Simulation summary

compound & symmetry & case & functional & remark & result \\
\hline
Ba2LaSbO6 & R-3 & biaxial ε_∥ = -1%, (0001) plane & HSE06@PBE & - & theoretical minimum direct band gap 6.035 eV \\
SrCu3Ge4O12 & Im-3 & - & HSEsol & - & net spin moment 0.15 μB per atom \\
C9H3BCl4F2N2 & P-1 & under 3 GPa & LDA & - & harmonic mean of the directional hole effective masses 1.974 mₑ \\
Sr3Sb2O8 & R-3m & -1% biaxial strain in the (0001) plane & PET-OMAD-S (machine-learned potential) & - & average volume per atom 15.4 A^3/atom \\
La2CoCrO6 & R-3 & - & BEEF-vdW & - & average volume per atom 11.7 A^3/atom \\
HfZr3Mo2Si4 & Amm2 & - & r2SCAN & - & D(E) averaged from about 0.2 eV below to about 0.2 eV above E_F 0.330 states/eV per atom \\
AgW3 & Fm-3m & - & PBEsol & doubtful: the cell is unstable against strain in DFT & elastic stiffness constant C11 167.2 GPa; elastic stiffness constant C12 316.9 GPa; elastic stiffness constant C44 128.6 GPa \\
Ta3Nb4 & I4/mmm & - & PBEsol & - & formation energy per atom 0.00 eV atom⁻¹ \\
Zn7S3Te4 & R3m & - & r2SCAN & - & unit cell dimension a 4.115 Å; c 70.41 Å; theoretical density 5.136 g/cc; average nearest-neighbour interatomic distance 2.456 Å \\
AlLiF6 & Fm-3m & - & r2SCAN & doubtful: a missing or small moment may come from starting with too little spin, or none & D(E) averaged from about 0.2 eV below to about 0.2 eV above E_F 1.247 states/eV per atom \\
In2GaPAs2 & Pm & - & PBEsol & - & power reflection coefficient at 589 nm 41.17 %; n(589 nm) 4.015; extinction coefficient κ (λ = 589 nm) 1.465; n(193 nm) 1.017; extinction coefficient κ (λ = 193 nm) 2.443 \\
GeGaBiSe & P3m1 & - & BEEF-vdW & - & formation energy per atom -0.19 eV atom⁻¹ \\